rev-vdW-DF2 run on In_6 cluster on α-cristobalite SiO2(101) (2.4 OSiMe3/nm², 2.4 OH/nm²), lowest form found, unreacted with the surface (remark: the same calculation in r2SCAN+rVV10 missed its lab check; may include a change of the surface itself) finished: binding energy per atom relative to free atoms (positive = bound) = 1.60 eV, energy required to break up into separate 3- and 3-atom clusters on the surface = 2.68 eV